compound, system, functional, remark, result
"freestanding HfO2 membrane with (111) faces and 10 cation layers, derived from the polar oIII polymorph (Pca2_1)", "polarization along c, 1 OH⁻ adsorbed on the positive surface and 1 H⁺ on the negative surface per 45 Å² cell", r2SCAN on r2SCAN+rVV10 geometries, not checked against measurements, "specific surface energy (mean of both faces, relative to the crystal and free H2O at 0 K) 1.06 J m-2; E_rel w.r.t. monoclinic P21/c bulk and H2O(g) at 0 K 210.4 meV per cation; bulk energy difference ΔE, parent phase minus monoclinic (P21/c) phase 61.7 meV per cation; E(products) − E(reactants) per pair of charges put on the faces when the bare slab takes up H2O -3.483 eV"
a free-standing (110) film of 8 cation layers cut from polar orthorhombic (Pca21) Hf0.5Zr0.5O2, "polar axis c, Hf and Zr in alternate planes, with 1 × (O added as a peroxide) on each face per 37 Å² cell", PBEsol on r2SCAN+rVV10 geometries, not checked against measurements, "specific surface energy (mean of both faces, relative to the crystal and free O2 at 0 K) 1.57 J m-2; E_rel w.r.t. monoclinic P21/c bulk and O2(g) at 0 K 507.0 meV per cation; bulk energy difference ΔE, parent phase minus monoclinic (P21/c) phase 55.8 meV per cation; chemisorption energy per O from O2 as a peroxo species on the bare film (negative when favoured) -0.046 eV; magnitude of the vacuum-level offset between the two faces 0.01 eV"
a free-standing (100) film of 8 cation layers cut from tetragonal (P42/nmc) ZrO2, "indexed on a 3.6 × 3.6 × 5.2 Å cell, 2×1 cell, bare", LDA on r2SCAN+rVV10 geometries, not checked against measurements; it may have no barrier to the lower form; only metastable, specific surface energy (mean of both faces) 1.87 J m-2; energy with respect to the bulk monoclinic (P21/c) phase 601.5 meV per cation; magnitude of the vacuum-level offset between the two faces 1.27 eV
free-standing 4-cation-layer (0001) slab of hexagonal P-3m1 La2O3, "indices based on a 3.9 × 3.9 × 6.1 Å unit cell, 2×2 supercell, coverage of 3 NH3 per 53 Å² on each side", r2SCAN+rVV10, not checked against measurements, "specific surface energy (mean of both faces, relative to the crystal and free NH3 at 0 K) 0.41 J m-2; ΔE with bulk hexagonal (P-3m1) and free NH3 at 0 K as references 168.7 meV per cation; total-energy change on adsorption per NH3 added to the pristine slab (negative if stabilizing) -0.632 eV"